## Zn2ZrGe2 [Cmcm], (100) surface, 7.6 Å film
HSE06 hybrid DFT results
density of states within about 0.2 eV of the Fermi level: 0.339 states/eV per atom

## TiCrC [R3m], (11-20) surface, 7.4 Å film
r2SCAN meta-GGA results
density of states within about 0.2 eV of the Fermi level: 0.672 states/eV per atom

## In₄Al₂NP₅ [Pm], Cd_Al (site 2 of 2), 1 in 4
HSE06 hybrid DFT results
calculated widest gap near the Fermi level: 0.326 eV
calculated gap between filled and empty levels: 0.000 eV

## SrBiO₃ [R3̄]
DFT (PBEsol) results
formation energy: -1.9 eV/atom

## Cs₂CdS₂ [Ibam], Br_S, 1 in 12
HSE06 hybrid DFT results
calculated widest gap near the Fermi level: 1.764 eV
calculated gap between filled and empty levels: 0.847 eV
net spin moment of the cell: 1 μB
largest spin moment on one atom: 0.182 μB

## MgTaOs₂ [P4/mmm]
r2SCAN+SOC results
volume: 15 Å³/atom

## Ca2Au3InGa4 [P-4m2]
vdW-DF2 results
density of states within about 0.4 eV of the Fermi level: 0.412 states/eV per atom

## FrRbMnF₆ (110) surface [F4̄3m], 12.5 Å film
DFT (PBEsol) results
net magnetic moment: 0.3 μB/atom